Simulation summary

Compound & Symmetry & System & Functional & Result \\
\hline
MgI2 & R-3m & -2.4% biaxial strain in the (0001) plane, other dimensions held & PBE+D3(BJ) & avg. NN distance r$_{NN}$ 2.883 Å; smallest first-neighbour distance of iodine 2.883 Å; distance from I to its farthest first-shell neighbor 2.883 Å \\
chalcopyrite silver indium sulfide & #122 & biaxially strained by +3% in the (110) plane, cell otherwise fixed & PBEsol & avg. NN distance r$_{NN}$ 2.525 Å; smallest first-neighbour distance of sulfur 2.512 Å; distance from S to its farthest first-shell neighbor 2.575 Å \\
Sn3Sb5 & Cm & on the lattice of Bi3Sb5 & PBE & avg. NN distance r$_{NN}$ 2.952 Å; avg. NN distance at the Sn site (6 neighbors) 3.252 Å \\
tetragonal bismuth yttrium aluminum oxide Bi$_{2}$YAlO$_{6}$ & #123 & lattice fixed to that of Bi$_{2}$ScAlO$_{6}$ & PBE & avg. NN distance r$_{NN}$ 2.055 Å; avg. NN distance at the Y site (6 neighbors) 2.037 Å \\
tetragonal ordered Hf$_{0.5}$Zr$_{0.5}$C & #123 & lattice fixed to that of HfTiC$_{2}$ & r2SCAN & avg. NN distance r$_{NN}$ 2.246 Å; avg. NN distance at the Zr site (6 neighbors) 2.251 Å \\
orthorhombic Nb-Mo compound NbMo & #65 & shear strain of +1.5% between the [010] and [100] directions & PBE & avg. NN distance r$_{NN}$ 2.780 Å; smallest first-neighbour distance of niobium 2.780 Å; distance from Nb to its farthest first-shell neighbor 2.828 Å \\
tetragonal Sr$_{3}$Ru$_{2}$O$_{5}$Br$_{2}$ & #139 & biaxially strained by +3% in the (001) plane, cell otherwise fixed & PBEsol & avg. NN distance r$_{NN}$ 2.307 Å; smallest first-neighbour distance of strontium 2.512 Å; distance from Sr to its farthest first-shell neighbor 2.919 Å \\
MgHgZnS3 & P3m1 & -2.4% biaxial strain in the (0001) plane, other dimensions held & PBEsol & avg. NN distance r$_{NN}$ 2.365 Å; smallest first-neighbour distance of magnesium 2.394 Å; distance from Mg to its farthest first-shell neighbor 2.397 Å \\